Calculations on Rh2TaB4 [Immm] with DFT-r2SCAN yield a ρ of 10.78 g/cm3, a ⟨dNN⟩ of 2.021 Å, a lattice constant a of 3.131 Å, a cell length b of 3.275 Å, a c-axis lattice parameter of 12.91 Å and an average Rh-site bond length (7 nearest neighbors) of 2.269 Å. Calculations on Sn4Cu2NbZr [Cmm2] (Cmm2-type ordering) with DFT-r2SCAN yield a ρ of 8.430 g/cm3, a ⟨dNN⟩ of 2.764 Å, a lattice constant a of 5.786 Å, a cell length b of 17.32 Å and a c-axis lattice parameter of 9.269 Å.